Calculated properties

Within r2SCAN+rVV10, ordered Sn0.375Si0.625 in Amm2, #38 (remark: doubtful: it includes the strain energy of another functional's geometry) is found to have a formation enthalpy of 0.2 eV per atom.
Within GGA-PBEsol, HfTiSi4 in Amm2 is found to have an a of 3.599 Å, a b-axis length of 3.583 Å, a cell parameter along the c axis of 13.88 Å, a density ρ of 6.283 g/cm3, a mean nearest-neighbour distance of 2.521 Å and a closest atom–atom distance of 2.401 Å.
Within r²SCAN, a neutral S vacancy (site 4 of 4) in W3VS8 in Pmm2 (24-atom cell) (remark: doubtful) is found to have a N(E) within ~0.4 eV of EF of 0.254 states/eV per atom.
Hf2NiPt5Si8 in Pm, #6 was studied in SevenNet-l3i5 (machine-learned potential), where its formation enthalpy equals -0.6 eV per atom.
Within GGA-PBE, a Cl substitutional on B in BCo2 in I4/mcm, #140 (site fraction 1/8) is found to have an energy of substitution of 4.6 eV.
Within HSE06@PBE, Hf2S6Zr in C2/m, #12 is found to have a calculated band gap Eg of 1.7 eV.
Ga2TeS2 in P1 was studied in LDA, where its harmonic mean of the directional hole effective masses equals 0.916 m_e.
a (100)-oriented B2CLuNi2 surface in I4/mmm, #139 (thickness t = 3.5 Å) was studied in GGA-PBE, where its N(E) within ~0.2 eV of EF equals 0.536 states/eV per atom.
a (010)-oriented HfN3TiZr surface in Imm2, #44 (thickness t = 6.7 Å) was studied in GGA-PBEsol, where its N(E) within ~0.2 eV of EF equals 0.374 states/eV per atom.
CSi in Ama2, #40 was studied in GFN1-xTB (tight binding) (remark: doubtful: it relaxed to a cell whose proportions differ from the given one's by over 8%), where its N(E) within ~0.4 eV of EF equals 0.335 states/eV per atom.
Ba2O9SrTi3 in Cmmm, #65 was studied in LAK (remark: doubtful: it includes the strain energy of another functional's geometry), where its formation enthalpy equals -3.5 eV per atom.
Within PET-OMat-S (machine-learned potential), AsIn6P4Sb in Pm, #6 is found to have a V/N of 29 Å^3/atom.
A Se substitutional on As in ordered AlP0.5As0.5 in R3m, #160 (site fraction 1/13) was studied in PBE+D3(BJ), where its calculated largest gap near EF equals 1.400 eV and its calculated energy gap between occupied and unoccupied states equals 0.000 eV.
A neutral Li vacancy defect in LiMn2Se4 in I4_1/amd, #141 (supercell size: 28 atoms) was studied in GGA-PBE, where its total magnetic moment per cell equals 26.5 μB and its maximum site-projected spin moment equals 3.406 μB.
Within AM05, LiNaNbO6Ta in R3, #146 is found to have a V/N of 11 Å^3/atom.
AgCuAl in P3m1 was studied in GGA-PBEsol, where its a equals 2.806 Å, its cell parameter along the c axis equals 6.402 Å, its density ρ equals 7.549 g/cm3, its mean nearest-neighbour distance equals 2.600 Å and its closest atom–atom distance equals 2.540 Å.
A Sn substitutional on Mo (site 1 of 2) in ordered Mo0.5W0.5N in P-6m2, #187 (with 11.1% tin) was studied in r²SCAN, where its ⟨d⟩ from the doped site to its 6 NNs equals 2.823 Å and its ΔV/V (per-atom volumes) equals 7.538 %.
Within GGA-PBEsol, a (001)-oriented fcc Ag surface (thickness t = 4.1 Å) is found to have a mean nearest-neighbour distance of 2.828 Å, a slab thickness between the outermost nuclei of 1.971 Å and a closest atom–atom distance of 2.828 Å.
Within r²SCAN, W substituting for Ti in HfTiN2 in P4/mmm (1 in 8) is found to have an energy of substitution of 3.9 eV.
Within optB88-vdW, a sheet of ordered Hf0.5Zr0.5Se2 in C2/m, #12 (1L nanosheet) is found to have an ionization potential (IP) of 5.9 eV.
Within HSE03, the (010) surface of RuPdGe2 in Pmn21 (17.4 Å film) is found to have a work function Φ of 4.8 eV.
Within GGA-PBE, a sheet of Pt2Se6V in C2/m, #12 (2-layer stack) is found to have an electron affinity of 4.8 eV.
CuPt-ordered InP0.5As0.5 was studied in PBE+D3(BJ) (remark: doubtful: it includes the strain energy of another functional's geometry), where its formation enthalpy equals -0.2 eV per atom.
Within GGA-PBEsol, a Ge substitutional on Si (next to 2 Co and 2 Ni) in Co3NiSi8 in Cmmm, #65 (with 6.25% germanium) is found to have an a of 7.551 Å, a b-axis length of 10.68 Å, a cell parameter along the c axis of 3.774 Å, a ⟨d⟩ from the doped site to its 4 NNs of 2.343 Å and a ΔV/V (per-atom volumes) of 0.958 %.